DFT results

Formula, Symmetry, Case, Theory, Remark, Result
Cu₄SnZn, "F4̄3m, cubic", -, r²SCAN, -, lattice parameter along the a axis 6.911 Å
Co₁₂P₇Y₂, "P6̄, hexagonal", "As dopant on a P site (As_P) (site 1 of 3), substitution level 1/14", r²SCAN, "doubtful: the cells may differ in a second way, such as a distortion that only some of them made, so their differences needn't come from the stated change", lattice parameter along the a axis 8.968 Å; c 3.582 Å; per-atom volume change ΔV/V0 0.039 %